{"compound": "MnAsS", "space_group": "Pmn21", "method": "PBE", "density ρ [g/cm3]": 6.19, "decomposition energy ΔE_d (compound minus competing phases) [meV per atom]": 14, "cohesive energy [eV per atom]": 3.71}
{"compound": "Cs2CdSn", "space_group": "Cmcm", "method": "r2SCAN+rVV10", "E_f [eV per atom]": -0.3}
{"compound": "Mn3Sb2O6", "space_group": "P1", "method": "r2SCAN+U", "maximum magnetic moment on an individual atom [μ_B]": 4.14, "magnetization [T]": 0.31, "energy of the lowest non-ferromagnetic order relative to the ferromagnetic state [meV per magnetic atom]": -22}
{"compound": "half-Heusler TaIrGe", "method": "PBEsol", "E_f [eV per atom]": -0.6}